First-principles data

According to RPBE//rev-vdW-DF2, the reaction Rh(EtCp)(cod)* → Rh(cod)* + (EtCp)* on Rh(111) precovered with 7.6 O per nm² (1.57 nm² cell, cod: 1,5-cyclooctadiene) (remark: the layer has a lower arrangement that the search missed; the layer rearranges into a higher form than its reference, and a lower one may exist; the search may have missed a lower arrangement of the layer; the clean surface's value is doubtful; the saddle is mainly another motion than the bond's breaking; it binds differently on the clean surface) has an energy of the transition state less that on the clean surface, both relative to the gas of 0.98 eV. According to optB88-vdW//rev-vdW-DF2, the reaction CH3CH2OH* → CH2CH2OH* + H* on Mo(110) precovered with 2.3 (EtCp) per nm² (1.75 nm² cell) (remark: the same calculation in rev-vdW-DF2 missed its lab check on clean surfaces' barriers; it binds differently on the clean surface; the clean surface's cell may differ in width) has an energy of the transition state less that on the clean surface, both relative to the gas of 0.58 eV. According to RPBE//rev-vdW-DF2, F–H bond scission in adsorbed HF on Ru(0001) with a F precoverage of 11.8 × 10^14 cm⁻² (cell cross-section 1.02 nm^2) (remark: it binds differently on the clean surface) has an energy of the transition state less that on the clean surface, both relative to the gas of 1.09 eV.